Computed values

Ag2GaBiGeO6 (C2, No. 5) was studied in LAK, where its median energy of the optical transitions equals 6.658 eV.